Compound & Space group & Theory & Remark & Net moment [μB per atom] \\
\hline
antimony pentoxide & F-43m & r2SCAN meta-GGA & - & 0.0 \\
Na3RhH4 & Cmcm & r2SCAN meta-GGA & - & 0.0 \\
CuNi4Eu & P-6m2 & r2SCAN meta-GGA & - & 0.8 \\
Zn2PdLu & Cmcm & r2SCAN meta-GGA & - & 0.0 \\
La5NiSnAs & Fmmm & r2SCAN meta-GGA & the magnetic order is undecided & 0.0 \\
AuTlSe2 & P4/mbm & HSE06 hybrid DFT & - & 0.0 \\
Mn2SbN3 & Cmc21 & r2SCAN+rVV10 & - & 0.0 \\
germanium ditelluride & P4_2/nmc & r2SCAN+rVV10 & - & 0.0 \\